Simulation summary

amorphous phase of In-Ga-Zn-O with 2:1:1 cation stoichiometry, Ga atom (bonded to 4 O; 2.99 Å from the defect) at interstitial H (charge -1; as a hydroxyl; nearest metals Zn at 2.4 Å, Zn at 2.4 Å, Ga at 2.8 Å, In at 2.9 Å and Ga at 3.0 Å) by HSE06 on r²SCAN geometries (remark: such values missed their lab check; a learned potential made the glass; it may ionize in a larger cell; metals trap two of the electrons, and in HSE06 such forms are almost never as stable as charge +1) -> ⁷¹Ga C_Q 22.8 MHz
amorphous Ga2O3, Ga atom (neighbours O at 1.84, 1.86 and 1.87 Å; H at 1.52 Å; nearest metal Ga at 3.18 Å; 1.52 Å from the defect) at an O vacancy holding two H (charge 0; as two H on metals; the missing O was bonded to 3 Ga; nearest metals Ga at 1.9 Å, Ga at 2.2 Å, Ga at 2.6 Å, Ga at 2.7 Å and Ga at 2.9 Å) by DFT (r2SCAN) (remark: such values missed their lab check; a learned potential made the glass) -> ⁷¹Ga C_Q -22.4 MHz, EFG tensor asymmetry 0.08